Relaxed structures from a DFT study of interstitial Si in MgZn7Se8 (F-43m)

They can include metastable forms and reference structures, such as a clean host or a free molecule. Learned potentials proposed many of the starting structures, and made any amorphous part.

A periodic cell (Mg4Se32SiZn28, charge +2), relaxed in r2SCAN with forces of up to 0.11 eV/Å left:
65
Lattice="0 11.4043 0 -11.4043 0 0 0 0 11.4043" pbc="T T T"
Zn -2.867 8.528 0.001
Zn -5.668 11.353 0.01
Se -4.29 1.417 1.42
Se -1.495 4.268 1.423
Se -9.981 7.181 1.426
Se -7.137 9.984 1.419
Se -1.467 9.955 1.437
Se -9.922 1.495 1.471
Se -7.214 4.211 1.479
Se -4.276 7.149 1.451
Si -9.798 4.11 1.565
Zn -5.678 8.588 2.829
Zn -2.892 11.361 2.829
Zn -5.669 2.786 2.9
Zn -2.904 5.733 2.876
Zn -0.049 8.595 2.87
Zn -8.511 11.359 2.904
Zn -0.275 2.75 2.953
Zn -8.472 5.97 2.968
Se -9.923 4.218 4.198
Se -1.479 7.171 4.222
Se -4.239 9.93 4.247
Se -7.154 1.439 4.255
Se -4.292 4.269 4.271
Se -9.989 9.979 4.274
Se -1.512 1.336 4.353
Se -7.047 7.206 4.353
Zn -8.514 2.791 5.739
Zn -2.892 2.858 5.733
Zn -5.674 5.678 5.74
Mg -0.037 5.728 5.679
Zn -2.867 8.531 5.717
Zn -8.574 8.582 5.737
Zn -11.403 11.356 5.74
Mg -5.688 11.381 5.713
Se -9.989 1.416 7.116
Se -1.461 4.246 7.134
Se -7.136 4.27 7.117
Se -4.269 7.108 7.14
Se -9.96 7.151 7.138
Se -1.434 9.95 7.137
Se -4.238 1.441 7.164
Se -7.154 9.931 7.162
Zn -0.05 2.815 8.503
Zn -5.673 2.859 8.511
Zn -8.538 5.732 8.51
Zn -5.699 8.529 8.546
Zn -0.013 8.527 8.549
Zn -8.578 11.354 8.513
Zn -2.865 5.675 8.551
Zn -2.863 11.37 8.555
Se -7.043 1.329 9.883
Se -1.484 1.467 9.925
Se -4.274 4.242 9.945
Se -9.976 4.257 9.916
Se -7.188 7.169 9.931
Se -9.97 9.95 9.936
Se -1.44 7.11 9.972
Se -4.273 9.945 9.975
Zn -8.45 2.719 11.128
Mg -0.037 0.012 11.366
Zn -2.907 2.817 11.365
Mg -5.73 5.726 11.369
Zn -0.046 5.72 11.373
Zn -8.543 8.593 11.364

A periodic cell (Mg4Se32SiZn28, charge +4), relaxed in r2SCAN with forces of up to 0.19 eV/Å left:
65
Lattice="0 11.4043 0 -11.4043 0 0 0 0 11.4043" pbc="T T T"
Zn -2.853 3.056 0.134
Zn -8.502 8.515 0.08
Se -1.226 10.083 1.322
Se -9.962 1.359 1.352
Se -4.279 1.446 1.449
Se -7.149 4.228 1.433
Se -9.936 7.096 1.417
Se -1.339 4.32 1.459
Se -4.179 7.166 1.47
Se -7.094 9.939 1.462
Zn -11.393 2.883 2.884
Zn -8.502 5.689 2.863
Zn -2.813 5.703 2.874
Zn -5.651 8.517 2.884
Zn -8.502 11.32 2.885
Zn -5.798 2.988 2.988
Zn -11.182 8.382 3.016
Zn -2.851 0.116 3.051
Se -7.151 1.435 4.222
Se -9.89 4.222 4.218
Se -1.421 7.158 4.241
Se -4.179 9.93 4.236
Se -1.349 1.466 4.308
Se -4.224 4.283 4.282
Se -7.084 7.119 4.277
Se -9.934 9.979 4.301
Zn -11.36 0.004 5.693
Mg -5.653 0.005 5.699
Zn -8.493 2.872 5.687
Zn -2.809 2.876 5.71
Mg -11.333 5.701 5.702
Zn -5.665 5.698 5.698
Zn -8.501 8.532 5.707
Zn -2.812 8.525 5.698
Se -9.922 1.421 7.086
Se -7.075 4.28 7.119
Se -4.223 7.114 7.115
Se -1.34 9.942 7.082
Se -4.17 1.469 7.169
Se -1.408 4.236 7.164
Se -9.89 7.185 7.181
Se -7.15 9.968 7.167
Zn -2.85 11.269 8.349
Zn -11.176 2.994 8.396
Zn -5.803 8.407 8.405
Zn -8.499 0.076 8.513
Zn -5.644 2.881 8.521
Zn -8.494 5.71 8.528
Zn -2.806 5.691 8.525
Zn -11.394 8.52 8.521
Se -7.092 1.465 9.935
Se -4.17 4.235 9.932
Se -1.35 7.096 9.937
Se -4.283 9.952 9.95
Se -9.924 4.307 9.972
Se -7.152 7.176 9.964
Se -9.961 10.05 10.043
Se -1.214 1.346 10.059
Zn -8.501 2.885 11.324
Zn -2.861 8.352 11.279
Si -11.232 0.005 11.397
Mg -2.918 0.01 11.389
Zn -11.36 5.7 11.389
Mg -5.656 5.701 11.397
Zn -5.893 11.401 11.403

A periodic cell (Mg4Se32SiZn28), relaxed in r2SCAN with forces of up to 0.10 eV/Å left:
65
Lattice="0 11.4043 0 -11.4043 0 0 0 0 11.4043" pbc="T T T"
Zn -2.785 2.885 0.028
Zn -8.52 8.615 0.03
Se -4.158 1.369 1.338
Se -9.959 1.451 1.342
Se -7.091 4.313 1.342
Se -10.028 7.237 1.347
Se -1.412 4.322 1.427
Se -7.083 9.989 1.425
Se -1.442 9.957 1.448
Se -4.206 7.199 1.454
Zn -5.506 2.905 2.611
Zn -8.499 5.883 2.629
Zn -0.045 2.777 2.727
Zn -8.634 11.358 2.717
Zn -2.82 5.763 2.865
Zn -5.643 8.583 2.866
Zn -0.01 8.59 2.87
Zn -2.812 11.388 2.868
Se -7.049 1.43 3.849
Se -9.963 4.34 3.873
Se -4.218 4.257 4.202
Se -7.145 7.182 4.207
Se -1.387 1.445 4.271
Se -1.421 7.186 4.265
Se -9.955 10.018 4.27
Se -4.216 9.979 4.264
Si -7.97 3.409 4.774
Zn -6.312 5.088 5.235
Mg -5.732 0.091 5.622
Mg -11.31 5.673 5.627
Zn -11.396 0.007 5.679
Zn -2.819 2.886 5.691
Zn -8.517 8.584 5.693
Zn -2.884 8.519 5.764
Zn -8.588 2.809 6.844
Se -4.338 7.066 7.011
Se -4.251 1.504 7.123
Se -1.404 4.28 7.118
Se -9.905 7.16 7.127
Se -7.124 10.002 7.118
Se -1.418 9.989 7.105
Se -10.179 1.229 7.468
Se -6.918 4.492 7.645
Zn -2.87 5.797 8.444
Zn -5.606 8.535 8.443
Zn -2.871 0.007 8.506
Zn -0.001 8.539 8.512
Zn -5.539 2.827 8.733
Zn -0.106 2.923 8.662
Zn -8.581 5.87 8.734
Zn -8.484 11.299 8.661
Se -1.428 7.148 9.935
Se -4.253 9.977 9.932
Se -7.084 1.405 10.013
Se -1.522 1.459 9.951
Se -9.998 4.322 10.013
Se -4.084 4.294 9.983
Se -7.11 7.321 9.983
Se -9.945 9.884 9.954
Mg -5.63 5.776 11.308
Mg -0.024 11.383 11.323
Zn -8.518 2.886 11.377
Zn -0.034 5.751 11.393
Zn -2.829 8.575 11.376
Zn -5.653 11.367 11.389

A periodic cell (Mg4Se32SiZn28, charge +1, atomic moments summing to 0.6 μB), relaxed in r2SCAN with forces of up to 0.12 eV/Å left:
65
Lattice="0 11.4043 0 -11.4043 0 0 0 0 11.4043" pbc="T T T"
Zn -11.361 5.623 0.059
Se -1.846 4.45 1.243
Se -9.711 1.383 1.426
Se -4.294 1.39 1.402
Se -7.066 4.253 1.43
Se -9.965 7.149 1.438
Se -4.29 7.257 1.416
Se -7.127 9.965 1.397
Se -1.438 9.977 1.436
Si -10.206 3.677 2.007
Zn -5.662 2.839 2.843
Zn -0.895 2.889 2.81
Zn -8.403 5.817 2.821
Zn -5.716 8.592 2.837
Zn -0.005 8.583 2.831
Zn -2.919 11.328 2.821
Zn -3.028 5.838 2.894
Zn -8.439 11.316 2.944
Se -1.445 7.153 4.201
Se -7.078 1.43 4.259
Se -9.717 4.261 4.304
Se -4.302 4.29 4.295
Se -7.074 7.181 4.303
Se -4.235 9.899 4.254
Se -9.967 9.965 4.282
Se -1.574 1.321 4.373
Mg -11.385 5.696 5.646
Zn -5.696 5.72 5.735
Zn -8.551 8.544 5.732
Zn -2.814 8.526 5.704
Zn -11.352 11.369 5.729
Mg -5.651 11.364 5.733
Zn -8.437 2.751 5.774
Zn -2.921 2.881 5.763
Se -9.968 1.417 7.124
Se -1.433 4.249 7.12
Se -7.123 4.29 7.131
Se -4.243 7.13 7.125
Se -9.962 7.151 7.139
Se -1.401 9.964 7.124
Se -4.231 1.44 7.193
Se -7.148 9.927 7.167
Zn -5.717 2.844 8.507
Zn -0.008 2.849 8.522
Zn -8.569 5.719 8.531
Zn -2.806 5.72 8.535
Zn -5.685 8.53 8.549
Zn -8.555 11.37 8.539
Zn -0.004 8.524 8.564
Zn -2.817 11.38 8.56
Se -4.292 4.274 9.834
Se -7.073 1.378 9.91
Se -1.455 1.482 9.944
Se -9.961 4.25 9.939
Se -7.182 7.169 9.923
Se -9.959 9.953 9.937
Se -1.381 7.094 9.998
Se -4.251 9.963 9.957
Zn -3.031 2.801 11.258
Zn -8.4 2.862 11.266
Mg -5.665 5.745 11.348
Mg -11.383 0.042 11.396
Zn -8.571 8.556 11.375
Zn -2.808 8.557 11.37
Zn -5.694 11.361 11.375

A periodic cell (Mg4Se32SiZn28, charge +3, atomic moments summing to 0.6 μB), relaxed in r2SCAN with forces of up to 0.18 eV/Å left:
65
Lattice="0 11.4043 0 -11.4043 0 0 0 0 11.4043" pbc="T T T"
Zn -2.854 3.048 0.036
Zn -11.357 5.677 0.001
Mg -5.651 5.716 0.006
Zn -5.859 11.385 0.011
Zn -8.475 8.497 0.054
Se -1.244 10.061 1.338
Se -4.268 1.454 1.441
Se -7.136 4.243 1.44
Se -9.927 7.096 1.417
Se -9.882 1.4 1.47
Se -1.358 4.292 1.452
Se -4.171 7.176 1.465
Se -7.093 9.934 1.467
Zn -11.371 2.867 2.881
Zn -8.504 5.689 2.874
Zn -2.81 5.702 2.86
Zn -5.647 8.519 2.881
Zn -8.475 11.347 2.906
Zn -2.807 0.08 3.009
Zn -5.792 2.972 2.978
Zn -11.206 8.434 2.964
Se -9.889 4.224 4.239
Se -1.414 7.174 4.221
Se -4.171 9.934 4.224
Se -7.136 1.449 4.258
Se -1.346 1.454 4.314
Se -4.225 4.285 4.275
Se -7.078 7.12 4.28
Se -9.928 9.982 4.303
Zn -8.514 2.853 5.725
Zn -2.81 2.874 5.707
Mg -11.342 5.712 5.689
Zn -5.663 5.694 5.703
Zn -8.504 8.526 5.709
Zn -2.808 8.535 5.694
Zn -11.359 11.397 5.723
Mg -5.651 11.394 5.684
Se -9.938 1.414 7.133
Se -4.223 1.488 7.126
Se -7.086 4.279 7.121
Se -1.41 4.252 7.148
Se -4.225 7.124 7.113
Se -1.361 9.947 7.108
Se -9.889 7.162 7.177
Se -7.137 9.96 7.157
Zn -11.261 2.954 8.448
Zn -5.793 8.421 8.427
Zn -2.854 11.365 8.353
Zn -8.505 0.027 8.543
Zn -5.67 2.869 8.529
Zn -8.513 5.677 8.548
Zn -2.811 5.694 8.526
Zn -11.37 8.523 8.533
Se -1.471 1.487 9.914
Se -4.223 4.273 9.911
Se -1.343 7.084 9.943
Se -4.267 9.956 9.945
Se -7.095 1.443 9.957
Se -9.935 4.267 9.987
Se -7.136 7.144 9.952
Se -9.882 9.933 10.001
Si -11.166 0.068 11.333
Zn -2.806 8.387 11.315
Mg -2.882 0.017 11.382
Zn -8.504 2.856 11.375

A periodic cell (Mg4Se32SiZn28, charge -2), relaxed in r2SCAN with forces of up to 0.13 eV/Å left:
65
Lattice="0 11.4043 0 -11.4043 0 0 0 0 11.4043" pbc="T T T"
Mg -11.362 0.035 0.02
Mg -5.828 5.722 0.008
Zn -8.623 2.824 0.109
Se -4.463 7.523 1.128
Se -1.551 4.414 1.252
Se -4.29 1.361 1.404
Se -10.015 7.154 1.393
Se -1.47 9.979 1.378
Se -7.253 10.069 1.374
Se -10.139 1.589 1.549
Se -7.245 4.244 1.469
Zn -3.167 6.023 2.5
Zn -8.675 0.116 2.806
Zn -11.399 8.644 2.805
Zn -5.877 8.603 2.814
Zn -2.903 11.303 2.842
Zn -5.621 2.891 2.883
Zn -8.66 5.676 2.858
Zn -0.54 3.088 3.111
Si -4.535 4.685 3.815
Se -1.543 7.338 4.044
Se -7.231 1.494 4.195
Se -7.24 7.151 4.24
Se -4.361 9.922 4.229
Se -9.923 9.956 4.238
Se -1.366 1.067 4.348
Se -10.089 4.279 4.275
Se -2.46 4.167 4.625
Mg -5.801 0.022 5.645
Mg -0.439 5.616 5.615
Zn -5.65 5.665 5.578
Zn -2.902 8.529 5.649
Zn -8.623 2.888 5.663
Zn -8.64 8.483 5.686
Zn -11.299 11.228 5.754
Zn -2.486 2.464 6.161
Se -10.124 7.094 7.046
Se -9.964 1.394 7.143
Se -7.182 4.313 7.082
Se -4.265 7.092 7.134
Se -7.204 9.899 7.117
Se -1.474 9.944 7.126
Se -4.364 1.44 7.192
Se -1.281 4.167 7.597
Zn -8.659 5.71 8.447
Zn -2.887 0.003 8.511
Zn -5.719 8.513 8.501
Zn -0.029 8.52 8.513
Zn -8.536 11.371 8.539
Zn -5.818 2.904 8.562
Zn -2.889 5.665 8.627
Zn -11.239 2.74 8.8
Se -7.25 7.162 9.855
Se -9.983 9.942 9.903
Se -4.354 10.047 9.861
Se -7.198 1.439 9.994
Se -1.497 1.388 9.97
Se -4.351 4.239 9.976
Se -9.893 4.304 10.046
Se -1.455 7.17 9.963
Zn -2.841 8.721 11.235
Zn -5.738 0.007 11.375
Zn -2.902 2.83 11.385
Zn -0.011 5.72 11.356
Zn -8.589 8.552 11.366

A periodic cell (Mg4Se32SiZn28, charge -1, atomic moments summing to 0.5 μB), relaxed in r2SCAN with forces of up to 0.12 eV/Å left:
65
Lattice="0 11.4043 0 -11.4043 0 0 0 0 11.4043" pbc="T T T"
Zn -8.57 2.87 0.023
Se -4.292 1.364 1.343
Se -7.197 10.033 1.35
Se -10.005 1.494 1.442
Se -7.255 4.276 1.444
Se -1.47 4.297 1.363
Se -10.024 7.166 1.355
Se -4.341 7.287 1.351
Se -1.499 9.983 1.37
Zn -2.882 5.84 2.712
Zn -11.362 8.694 2.745
Zn -8.583 0.059 2.816
Zn -5.657 2.814 2.762
Zn -8.658 5.734 2.834
Zn -5.818 8.6 2.817
Zn -2.9 11.357 2.815
Zn -0.085 2.882 2.861
Si -4.806 4.643 3.855
Se -1.426 7.391 4.084
Se -1.398 1.298 4.242
Se -7.202 1.498 4.194
Se -10.047 4.279 4.246
Se -7.368 7.316 4.217
Se -4.313 9.951 4.214
Se -9.992 10.058 4.234
Se -2.833 4.585 4.972
Zn -5.891 5.828 5.523
Mg -0.317 5.653 5.616
Mg -5.763 0.029 5.65
Zn -8.59 2.9 5.668
Zn -8.724 8.612 5.73
Zn -2.889 8.55 5.659
Zn -11.395 11.368 5.709
Zn -2.493 2.532 6.032
Se -9.956 1.409 7.112
Se -7.184 4.337 7.092
Se -10.096 7.116 7.078
Se -4.316 7.107 7.068
Se -7.194 9.94 7.117
Se -1.462 9.982 7.108
Se -4.293 1.436 7.177
Se -1.234 4.159 7.506
Zn -5.758 2.912 8.517
Zn -8.639 5.733 8.492
Zn -2.889 5.663 8.516
Zn -5.721 8.52 8.472
Zn -0.046 8.53 8.519
Zn -8.539 11.392 8.523
Zn -2.888 11.375 8.548
Zn -11.223 2.729 8.753
Se -1.486 1.411 9.949
Se -7.164 1.458 9.946
Se -4.297 4.252 9.942
Se -1.482 7.139 9.946
Se -7.209 7.175 9.877
Se -9.976 9.948 9.881
Se -4.336 9.969 9.906
Se -9.931 4.314 10.035
Zn -8.588 8.559 11.341
Zn -2.888 8.597 11.325
Zn -5.738 11.398 11.324
Zn -2.883 2.845 11.371
Mg -5.786 5.712 11.39
Zn -0.049 5.717 11.367
Mg -11.396 11.403 11.376

A periodic cell (Mg4Se32SiZn28, charge +2), relaxed in r2SCAN with forces of up to 0.15 eV/Å left:
65
Lattice="0 11.4043 0 -11.4043 0 0 0 0 11.4043" pbc="T T T"
Zn -2.787 2.804 0.013
Zn -8.582 2.869 0.009
Zn -11.338 5.679 0.034
Zn -2.849 8.592 0.029
Zn -5.672 11.366 0.007
Se -4.258 1.423 1.392
Se -9.924 1.451 1.445
Se -7.138 4.249 1.411
Se -1.411 4.277 1.397
Se -9.934 7.131 1.413
Se -4.232 7.155 1.421
Se -1.43 9.947 1.448
Se -7.102 9.964 1.408
Zn -5.734 2.814 2.778
Zn -11.362 2.866 2.799
Zn -8.537 5.687 2.819
Zn -2.814 5.733 2.795
Zn -11.37 8.55 2.823
Zn -5.674 8.554 2.818
Zn -8.533 11.384 2.822
Zn -2.848 11.37 2.809
Se -1.335 1.359 4.183
Se -7.156 1.463 4.207
Se -9.942 4.251 4.219
Se -4.26 4.266 4.194
Se -7.122 7.142 4.227
Se -1.448 7.17 4.201
Se -4.229 9.944 4.223
Se -9.95 9.969 4.247
Zn -2.755 2.729 5.462
Mg -5.706 0.004 5.644
Zn -8.588 2.813 5.638
Mg -11.398 5.731 5.649
Zn -5.758 5.732 5.598
Zn -2.805 8.575 5.647
Zn -8.533 8.562 5.672
Zn -11.358 11.363 5.687
Se -9.971 1.421 7.107
Se -4.204 1.477 7.144
Se -7.164 4.275 7.102
Se -9.938 7.168 7.118
Se -4.252 7.151 7.123
Se -7.139 9.959 7.125
Se -1.408 9.977 7.105
Si -4.117 4.246 7.248
Se -1.479 4.236 7.164
Zn -11.341 8.592 8.514
Zn -8.56 11.372 8.519
Zn -5.908 2.714 8.59
Zn -11.361 2.792 8.585
Zn -8.591 5.739 8.552
Zn -5.737 8.593 8.562
Zn -2.804 11.36 8.569
Zn -2.682 5.953 8.689
Se -1.442 1.438 9.932
Se -4.197 4.242 9.876
Se -9.975 4.276 9.949
Se -7.158 7.164 9.904
Se -9.914 9.945 9.931
Se -7.181 1.36 10.031
Se -4.262 9.973 9.956
Se -1.298 7.229 10.061
Mg -5.712 5.734 11.365
Zn -8.526 8.551 11.385
Mg -11.37 11.391 11.395

A periodic cell (Mg4Se32SiZn28, charge +2), relaxed in r2SCAN with forces of up to 0.16 eV/Å left:
65
Lattice="0 11.4043 0 -11.4043 0 0 0 0 11.4043" pbc="T T T"
Zn -8.581 8.574 0
Mg -11.378 11.386 0.03
Se -4.266 1.465 1.433
Se -1.483 4.275 1.45
Se -10.003 7.137 1.42
Se -7.14 9.995 1.429
Se -9.957 1.486 1.47
Se -7.204 4.263 1.464
Se -4.248 7.198 1.483
Se -1.477 9.959 1.462
Si -4.086 4.157 1.563
Zn -11.378 8.605 2.828
Zn -8.598 11.384 2.84
Zn -11.402 2.809 2.913
Zn -5.941 2.764 2.948
Zn -8.604 5.738 2.876
Zn -5.756 8.591 2.891
Zn -2.814 11.389 2.899
Zn -2.775 5.957 3.028
Se -9.963 4.251 4.241
Se -4.253 9.958 4.239
Se -7.243 1.393 4.323
Se -1.428 1.42 4.307
Se -4.275 4.289 4.261
Se -7.166 7.152 4.278
Se -1.37 7.269 4.341
Se -9.988 9.992 4.286
Zn -2.824 2.82 5.739
Zn -8.597 2.876 5.734
Mg -11.376 5.696 5.748
Zn -5.785 5.769 5.738
Zn -8.576 8.578 5.729
Zn -2.881 8.599 5.745
Zn -11.4 11.393 5.734
Mg -5.69 11.39 5.737
Se -9.989 1.44 7.132
Se -7.145 4.291 7.136
Se -4.301 7.142 7.128
Se -1.435 9.988 7.139
Se -4.251 1.477 7.173
Se -1.481 4.258 7.166
Se -9.956 7.189 7.181
Se -7.183 9.968 7.173
Zn -5.745 2.834 8.537
Zn -11.384 2.887 8.52
Zn -2.85 5.741 8.534
Zn -5.732 8.581 8.545
Zn -2.884 11.372 8.531
Zn -8.584 0.008 8.56
Zn -8.584 5.728 8.559
Zn -0.005 8.581 8.567
Se -1.372 1.376 9.854
Se -4.244 4.244 9.934
Se -7.193 7.199 9.931
Se -7.161 1.453 9.977
Se -10.011 4.305 9.99
Se -1.461 7.163 9.971
Se -9.951 9.956 9.951
Se -4.308 9.999 9.989
Zn -2.755 2.709 11.167
Zn -8.599 2.859 11.387
Mg -5.769 5.771 11.362
Zn -0.024 5.773 11.361
Zn -2.858 8.597 11.391
Zn -5.779 11.4 11.363

A periodic cell (Mg4Se32SiZn28, charge +1, atomic moments summing to 0.6 μB), relaxed in r2SCAN with forces of up to 0.15 eV/Å left:
65
Lattice="0 11.4043 0 -11.4043 0 0 0 0 11.4043" pbc="T T T"
Mg -11.371 0.056 0.014
Zn -2.823 2.83 0.034
Se -4.561 1.497 1.303
Se -7.178 4.309 1.436
Se -9.991 7.147 1.425
Se -7.155 9.966 1.411
Se -9.842 1.5 1.473
Se -1.407 4.323 1.462
Se -4.238 7.191 1.464
Se -1.446 9.905 1.486
Si -1.648 1.096 2.119
Zn -3.488 11.156 2.728
Zn -8.524 5.771 2.827
Zn -5.789 8.493 2.823
Zn -8.516 0.003 2.875
Zn -5.811 2.929 2.886
Zn -11.181 3.037 2.869
Zn -2.862 5.738 2.87
Zn -11.365 8.529 2.905
Se -7.176 1.484 4.275
Se -4.278 4.286 4.258
Se -9.836 4.367 4.311
Se -7.124 7.115 4.307
Se -1.459 7.175 4.26
Se -9.942 9.975 4.285
Se -1.171 1.608 4.429
Se -4.401 9.818 4.369
Zn -2.875 2.932 5.735
Mg -11.399 5.742 5.738
Zn -5.685 5.695 5.726
Zn -8.533 8.546 5.731
Mg -5.755 0.043 5.763
Zn -8.529 2.882 5.757
Zn -2.816 8.517 5.76
Zn -11.295 11.354 5.776
Se -4.227 1.487 7.145
Se -1.416 9.995 7.125
Se -9.968 1.462 7.156
Se -7.107 4.306 7.164
Se -1.46 4.281 7.182
Se -4.273 7.125 7.153
Se -9.944 7.195 7.192
Se -7.186 9.959 7.191
Zn -2.854 0.021 8.529
Zn -5.726 8.548 8.543
Zn -8.589 0.009 8.556
Zn -5.67 2.881 8.561
Zn -0.012 2.879 8.567
Zn -8.558 5.727 8.573
Zn -2.859 5.714 8.586
Zn 0.001 8.581 8.579
Se -7.163 1.46 9.912
Se -1.464 1.459 9.928
Se -4.289 9.998 9.947
Se -4.211 4.238 9.98
Se -9.993 4.305 9.982
Se -7.161 7.176 9.954
Se -1.432 7.158 9.983
Se -9.959 9.973 9.966
Zn -5.844 11.359 11.284
Zn -8.522 2.899 11.366
Mg -5.68 5.726 11.391
Zn -0.006 5.738 11.397
Zn -8.583 8.548 11.386
Zn -2.896 8.552 11.356

A periodic cell (Mg4Se32SiZn28, charge +1, atomic moments summing to 0.6 μB), relaxed in r2SCAN:
65
Lattice="0 11.4043 0 -11.4043 0 0 0 0 11.4043" pbc="T T T"
Zn -8.56 2.822 0.015
Zn -2.841 2.784 0.045
Mg -5.762 5.731 0.021
Zn -11.323 5.638 0.073
Zn -2.896 8.575 0.053
Se -4.317 1.42 1.399
Se -1.436 4.26 1.421
Se -9.956 7.128 1.421
Se -7.177 9.983 1.381
Se -1.456 9.956 1.439
Se -9.977 1.465 1.456
Se -7.193 4.238 1.459
Se -4.288 7.169 1.46
Zn -8.583 0.004 2.825
Zn -2.832 0.053 2.763
Zn -5.732 2.841 2.828
Zn -8.593 5.673 2.85
Zn -2.89 5.689 2.807
Zn -11.377 8.574 2.801
Zn -5.776 8.563 2.814
Zn -0.005 2.852 2.868
Se -1.49 7.19 4.139
Se -4.332 10.084 4.085
Se -1.436 1.413 4.247
Se -7.211 1.484 4.211
Se -7.181 7.128 4.231
Se -10.003 4.273 4.261
Se -4.28 4.257 4.254
Se -9.989 9.981 4.258
Zn -2.857 8.79 5.414
Zn -5.797 5.631 5.587
Zn -11.391 0.023 5.666
Mg -5.763 0.03 5.671
Zn -2.895 2.779 5.663
Zn -8.589 2.871 5.674
Mg -0.072 5.747 5.707
Zn -8.584 8.545 5.68
Se -4.52 7.429 6.821
Se -9.959 1.405 7.1
Se -4.283 1.448 7.145
Se -1.411 4.067 7.145
Se -7.137 4.271 7.107
Se -9.949 7.15 7.148
Se -7.214 9.969 7.124
Se -1.468 10.033 7.082
Si -2.279 6.896 7.348
Zn -2.886 0.026 8.547
Zn -5.779 2.786 8.517
Zn -8.567 5.686 8.528
Zn -0.039 8.525 8.503
Zn -8.592 11.376 8.544
Zn -11.321 2.748 8.592
Zn -5.796 8.665 8.598
Zn -2.676 5.231 8.978
Se -1.47 1.445 9.941
Se -7.177 7.159 9.907
Se -9.994 9.918 9.907
Se -7.175 1.394 9.966
Se -9.959 4.258 9.972
Se -4.273 9.982 9.975
Se -4.381 4.101 10.061
Se -1.379 7.127 10.125
Zn -8.584 8.55 11.363
Mg -11.398 11.397 11.387
Zn -5.736 11.393 11.384

A periodic cell (Mg4Se32SiZn28), relaxed in r2SCAN with forces of up to 0.14 eV/Å left:
65
Lattice="0 11.4043 0 -11.4043 0 0 0 0 11.4043" pbc="T T T"
Zn -8.536 2.82 0.021
Zn -2.895 2.831 0.038
Zn -0.018 5.645 0.044
Zn -8.642 8.591 0.014
Zn -5.73 11.403 0.026
Mg -0.072 0.017 0.052
Zn -2.751 8.46 0.133
Se -7.121 4.25 1.38
Se -1.467 4.249 1.447
Se -9.974 7.084 1.396
Se -4.285 7.123 1.446
Se -7.142 9.956 1.397
Se -4.308 1.411 1.455
Se -9.956 1.459 1.456
Se -1.477 9.953 1.528
Zn -8.556 0 2.819
Zn -8.557 5.618 2.783
Zn -5.738 8.514 2.839
Zn -0.003 8.515 2.769
Zn -0.038 2.819 2.855
Zn -5.664 2.908 2.884
Zn -2.963 5.592 2.898
Zn -2.929 11.37 2.904
Se -1.429 7.106 4.112
Se -10.104 10.026 4.146
Se -7.154 1.44 4.206
Se -9.946 4.207 4.208
Se -7.229 7.121 4.192
Se -1.491 1.421 4.269
Se -4.304 9.875 4.301
Se -4.404 4.332 4.362
Zn -8.836 8.453 5.467
Zn -2.966 2.867 5.641
Mg -0.081 5.628 5.64
Zn -2.724 8.51 5.598
Zn -0.041 0.023 5.668
Zn -8.539 2.829 5.657
Mg -5.806 11.332 5.747
Zn -6.174 6.331 6.297
Se -3.781 6.856 7.034
Se -7.706 10.078 6.967
Se -10.01 1.447 7.086
Se -1.413 4.096 7.122
Se -10.07 7.1 7.108
Se -1.415 9.985 7.107
Se -4.284 1.392 7.155
Se -7.181 4.25 7.15
Si -6.623 8.186 7.774
Zn -2.748 0.096 8.538
Zn -11.373 2.821 8.544
Zn -5.716 2.825 8.524
Zn -8.726 5.577 8.524
Zn -0.04 8.522 8.539
Zn -4.554 8.734 8.454
Zn -8.739 0.1 8.664
Zn -2.641 5.493 8.652
Se -4.261 4.207 9.937
Se -7.371 7.177 9.857
Se -7.135 1.391 9.967
Se -1.431 1.523 9.97
Se -10.022 4.207 10.031
Se -1.385 7.085 10.024
Se -10.056 9.954 9.977
Se -3.957 10.14 10.212
Mg -5.734 5.766 11.283

A periodic cell (Mg4Se32SiZn28), relaxed in r2SCAN with forces of up to 0.15 eV/Å left:
65
Lattice="0 11.4043 0 -11.4043 0 0 0 0 11.4043" pbc="T T T"
Se -4.288 1.482 1.314
Se -1.425 4.378 1.331
Se -9.876 1.496 1.444
Se -7.121 4.275 1.424
Se -9.936 7.135 1.372
Se -4.203 7.188 1.385
Se -7.094 9.994 1.352
Se -1.396 9.984 1.451
Zn -3.13 11.206 2.613
Zn -0.005 3.013 2.724
Zn -5.809 8.426 2.738
Zn -8.471 0.019 2.821
Zn -5.675 2.873 2.826
Zn -8.534 5.699 2.811
Zn -2.817 5.779 2.813
Zn -11.324 8.551 2.83
Se -4.378 9.723 4.146
Si -0.686 1.403 4.225
Se -7.076 1.468 4.234
Se -9.884 4.271 4.218
Se -4.3 4.4 4.214
Se -1.402 7.191 4.211
Se -9.777 9.867 4.22
Se -7.13 7.074 4.258
Se -2.789 1.005 4.732
Mg -5.528 0.039 5.668
Zn -8.48 2.87 5.678
Mg -11.347 5.729 5.664
Zn -5.673 5.765 5.703
Zn -8.429 8.519 5.728
Zn -2.804 8.59 5.66
Zn -11.086 11.322 5.694
Zn -3.168 3.119 5.913
Se -7.105 4.338 7.114
Se -1.421 4.267 7.131
Se -9.915 7.195 7.143
Se -4.22 7.168 7.106
Se -7.059 9.984 7.12
Se -1.348 10.029 7.067
Se -9.829 1.453 7.181
Se -4.38 1.558 7.398
Zn -2.795 0.038 8.516
Zn -11.355 2.85 8.523
Zn -8.542 5.74 8.53
Zn -2.809 5.75 8.532
Zn -11.381 8.606 8.508
Zn -5.651 8.583 8.534
Zn -8.451 11.386 8.56
Zn -5.814 2.97 8.692
Se -1.407 1.487 9.922
Se -9.951 4.304 9.946
Se -4.209 4.32 9.934
Se -7.134 7.2 9.903
Se -1.386 7.183 9.93
Se -9.916 9.973 9.913
Se -4.212 10.006 9.947
Se -7.147 1.443 10.019
Zn -5.672 0.015 11.334
Zn -2.816 2.891 11.338
Zn -11.371 5.757 11.331
Mg -11.333 0.053 11.387
Zn -8.54 2.893 11.399
Mg -5.687 5.749 11.371
Zn -8.534 8.58 11.359
Zn -2.795 8.59 11.37
